- first transition state in the aqueous cleavage of the Zr-N bond of ZrF3-NH2 (a cluster model of the oxidised surface of a nitride of Zr) by HF with H3O⁺, 3 further explicit waters, etchant at 1 mol/L, its parts already together, a path on which the metal first binds the new group; at this point: Zr-F forms and H transfer: B3LYP-D4/C-PCM Zr–N distance to the leaving group 2.333 Å, abs(ν_imag) 99 cm^-1, forming Zr–F bond distance 2.741 Å, attack angle relative to the bond to the leaving group 71 deg